DFT results

r2SCAN+rVV10 predicts that a ferroelectric Pca2_1 Hf$_{0.5}$Zr$_{0.5}$O$_2$(001) film sandwiched between W(110) electrodes under short-circuit conditions (8 cation planes thick, ordered alloy, bcc W strained to fit the film, abrupt single-domain model, polarization counted from cubic fluorite, with Pt in place of the metal of the electrode's first plane at its top interface, polarized toward the top interface, planes counted from the interface that the polarization points away from) (remark: not checked against measurements; an electrode reconstructed) has an electronic density of states D(E$_F$) in cation layer 1 of 0.080 per eV per cation, an electronic density of states D(E$_F$) in cation layer 2 of 0.0041 per eV per cation, an electronic density of states D(E$_F$) in cation layer 3 of 0.00019 per eV per cation, an electronic density of states D(E$_F$) in cation layer 4 of 1.6e-05 per eV per cation, an electronic density of states D(E$_F$) in cation layer 5 of 5.9e-05 per eV per cation and an electronic density of states D(E$_F$) in cation layer 6 of 0.00068 per eV per cation.
r2SCAN+rVV10 predicts that the Cr(001)/P4mm-PbZr$_{0.5}$Ti$_{0.5}$O$_3$(001)/Cr(001) junction in short circuit (16 cation planes thick, ending in (Zr,Ti)O2 below and PbO above, ordered alloy, bcc Cr strained to fit the film, abrupt single-domain model, polarized toward the top interface, planes counted from the interface that the polarization points away from) (remark: not checked against measurements) has an electronic density of states D(E$_F$) in cation layer 1 of 0.12 per eV per cation, an electronic density of states D(E$_F$) in cation layer 2 of 0.0032 per eV per cation, an electronic density of states D(E$_F$) in cation layer 3 of 0.0045 per eV per cation, an electronic density of states D(E$_F$) in cation layer 4 of 8.4e-05 per eV per cation, an electronic density of states D(E$_F$) in cation layer 5 of 0.00019 per eV per cation and an electronic density of states D(E$_F$) in cation layer 6 of 5.1e-06 per eV per cation.
r2SCAN+rVV10 gives (0001)-oriented wurtzite Zn$_{0.67}$Mg$_{0.33}$O between short-circuited nitrogen-terminated HfN(111) electrodes (8 cation planes thick, ordered alloy with zigzag chains of the rarer cation, rock-salt HfN strained to fit the film, abrupt single-domain model, planes counted from the interface that the polarization points away from) (remark: not checked against measurements; an electrode reconstructed) an electronic density of states D(E$_F$) in cation layer 1 of 0.00018 per eV per cation, an electronic density of states D(E$_F$) in cation layer 2 of 1.3e-05 per eV per cation, an electronic density of states D(E$_F$) in cation layer 3 of 2.7e-06 per eV per cation, an electronic density of states D(E$_F$) in cation layer 4 of 1.9e-06 per eV per cation, an electronic density of states D(E$_F$) in cation layer 5 of 7.5e-06 per eV per cation and an electronic density of states D(E$_F$) in cation layer 6 of 3.9e-05 per eV per cation.
r2SCAN+rVV10 predicts that an MFM capacitor at 0 V (ferroelectric: Pca21 Hf$_{0.5}$Zr$_{0.5}$O$_2$ (111), both electrodes: Ir (111)) (6 cation planes thick, ordered alloy, fcc Ir strained to fit the film, abrupt single-domain model, polarization counted from cubic fluorite, with 1/2 N added for each outermost cation at its top interface, polarized toward the top interface, planes counted from the interface that the polarization points away from) (remark: not checked against measurements) has an electronic density of states D(E$_F$) in cation layer 1 of 0.044 per eV per cation, an electronic density of states D(E$_F$) in cation layer 2 of 0.0026 per eV per cation, an electronic density of states D(E$_F$) in cation layer 3 of 0.00015 per eV per cation, an electronic density of states D(E$_F$) in cation layer 4 of 0.00011 per eV per cation, an electronic density of states D(E$_F$) in cation layer 5 of 0.0020 per eV per cation and an electronic density of states D(E$_F$) in cation layer 6 of 0.034 per eV per cation.